DFT results

crystal & case & theory & remark & result \\
\hline
amorphous mixed oxide of indium, gallium and zinc in the atomic proportions 4:1:1 & O atom (bonded to 4 In; 3.44 Å from the defect) at an O vacancy holding two H (charge 0; as two H on metals; the missing O was bonded to 3 In and 1 Ga; nearest metals In at 2.2 Å, In at 2.2 Å, In at 2.2 Å, Ga at 2.3 Å and In at 3.1 Å) & r2SCAN & such values missed their lab check; a learned potential made the glass & NQCC C_Q for ¹⁷O 2.61 MHz; EFG asymmetry parameter η 0.54 \\
SiOₓ (amorphous, x = 1.75, cell formula Si$_{40}$O$_{70}$) & reaction Si-O + H2O → Si-OH + H-O of one molecule with one Si-O bond, lowest value found among bonds of this type & r2SCAN on r2SCAN+rVV10 geometries & the same calculation in r2SCAN+rVV10 missed its lab check on reaction energies; the glass is a bond-switching model & reaction energy ΔE referenced to the isolated molecule and the bare glass, negative if favorable -0.52 eV \\